crystal  space group  method  result
Ba₄PbS₅  I4  r²SCAN+rVV10  gap slope with pressure -78.1 meV/GPa; computed gap slope with log volume 3.54 eV; computed least direct gap slope with log volume 2.15 eV; hydrostatic bulk modulus 45.3 GPa
Li₅CrF₈  Cmmm  r²SCAN+U  effective density of valence states at 300 K 2.3e+21 per cm³; distance to the next valence band of its spin 0.04 eV; distance to the valence top of the other spin 2.13 eV
AuSnSe4  C2/m  r²SCAN+rVV10  electrons per atom (filled shells, Au 5d) 9.3; band centre from the Fermi level (filled shells, Au 5d) -4.96 eV; electrons per atom (filled shells, Sn 5s) 1.3; band centre from the Fermi level (filled shells, Sn 5s) -8.16 eV; electrons per atom (filled shells, Sn 5p) 2.1; electrons per atom (filled shells, Se 4p) 4.4
LuCu₃S₃  R-3  r²SCAN + spin-orbit coupling  valence spin splitting 0.00 meV; valence spin splitting coefficient α 0.00 eV Å; conduction spin splitting 0.00 meV; conduction spin splitting coefficient α 0.00 eV Å
Y₆CrSb₂  P-62m  r²SCAN+rVV10  magnetisation 0.035 T; spin polarisation at Fermi level 61 %
V₅Al₂C₃  R-3m  r2SCAN  interband ε2 (0.5 eV) 52; interband ε2 (0.75 eV) 30; interband ε2 (1 eV) 24; interband ε2 (1.25 eV) 20; interband ε2 (1.5 eV) 22; interband ε2 (2 eV) 17
Y₆Ni₂Ag  Immm  r2SCAN  electrons per atom (filled shells, Y 4d) 2.1; band centre from the Fermi level (filled shells, Y 4d) -1.40 eV; electrons per atom (filled shells, Ni 3d) 8.9; band centre from the Fermi level (filled shells, Ni 3d) -2.04 eV; electrons per atom (filled shells, Ag 4d) 9.7; band centre from the Fermi level (filled shells, Ag 4d) -5.04 eV
Ta₂W₃  P4/mmm  r2SCAN  formation energy -0.10 eV per atom
Nd₂USe₅  Pnma  r²SCAN+rVV10  sizes of spin moments without 4f moments (with spin-orbit coupling, U) 1.87 μB; net spin moment without 4f moments (with spin-orbit coupling) 0.08 μB per formula unit
RhCuB  Fdd2  r2SCAN  field gradient Vzz (Rh) -6.18 ×10²¹ V/m²; field gradient's asymmetry (Rh) 0.92; field gradient Vzz (Cu) 2.64 ×10²¹ V/m²; field gradient's asymmetry (Cu) 0.56; quadrupole coupling size (Cu) 14.0 MHz; highest NQR line (Cu) 7.37 MHz
Sc₆In₂O  Fm-3m  r2SCAN  electrons per atom (filled shells, Sc 3d) 1.8; band centre from the Fermi level (filled shells, Sc 3d) -1.42 eV; electrons per atom (filled shells, In 5s) 1.2; band centre from the Fermi level (filled shells, In 5s) -6.13 eV; electrons per atom (filled shells, In 5p) 2.9; band centre from the Fermi level (filled shells, In 5p) -2.06 eV
Sr₂Pd₆SiSb  C2/m  r2SCAN  resistivity times mean free path along worst axis 39.4 ×10⁻¹⁶ Ω m²
HfPt₅  Cmmm  r2SCAN  mean Bader basin volume (Hf) 11.1 Å³; mean Bader basin volume (Pt) 16.8 Å³
BaSrCa₂Cu  P4/mmm  r2SCAN  site moments (Ba) 0.13 μB
Y₃Ir₆P₅  Pmmn  r2SCAN  electrons per atom (filled shells, Y 4d) 2.2; band centre from the Fermi level (filled shells, Y 4d) -3.39 eV; electrons per atom (filled shells, Ir 5d) 7.9; band centre from the Fermi level (filled shells, Ir 5d) -3.72 eV; electrons per atom (filled shells, P 3p) 3.5; band centre from the Fermi level (filled shells, P 3p) -5.48 eV
Cu2Ti3Nb(PO4)6  R3  HSE06  computed band gap 1.17 eV
La₆MgZn₂  Immm  r2SCAN  mean Bader charge (La) 0.56 e; mean Bader charge (Mg) -0.83 e; mean Bader charge (Zn) -1.27 e
TlAgAu₂F₈  I-4  r2SCAN  hole mass (in the ab plane) 2.6 m_e; hole mass (along c) 43 m_e
C₁₆H₂₆FeSe₂Si₂  P-1  HSE06  computed least direct gap 4.95 eV; computed band gap with spin-orbit coupling 4.88 eV
ZnMo2O7  P21  r2SCAN  nearest neighbours (Mo–O) 1.69 Å; nearest neighbours (Zn–O) 1.90 Å
Ni3GeAs  Pmmn  r2SCAN  nearest neighbours (Ni–As) 2.30 Å; nearest neighbours (Ni–Ge) 2.31 Å
triplite LiCu(SO₄)F  -  r2SCAN  gap slope with pressure -33.8 meV/GPa; computed gap slope with log volume 1.80 eV; computed least direct gap slope with log volume 1.87 eV; log moment slope with log volume 0.01; hydrostatic bulk modulus 53.3 GPa
Rb3CmAt6  C2  r²SCAN+rVV10  electrons per atom (filled shells, Rb 4p) 6.0; band centre from the valence band top (filled shells, Rb 4p) -10.17 eV; electrons per atom (filled shells, Cm 6d) 1.8; band centre from the valence band top (filled shells, Cm 6d) -2.12 eV; electrons per atom (filled shells, Cm 5f) 7.1; band centre from the valence band top (filled shells, Cm 5f) -2.74 eV
CaCoIrGe₂  I-4m2  r2SCAN  shear modulus 68.1 GPa; Young's modulus 169 GPa; Poisson ratio 0.24; density 8.50 g/cm³; hydrostatic bulk modulus 107 GPa; universal anisotropy index 0.07